First-principles data

VO2(B) (C2/m), at 3 GPa | CHGNet 0.3.0 (machine-learned potential) | relative enthalpy (anatase = 0): 0.430 meV per atom